DFT results

[RPBE//r2SCAN+rVV10] initially bare Si(100), with buckled dimers (p(2×2)), after adsorbing 1.7 Br per nm², removal of one surface atom as SiBr(g), 1.18 nm² cell (remark: not checked against measurements; an upper bound): lowest removal energy found among the sites, with any ligands supplied by the surface = 4.95 eV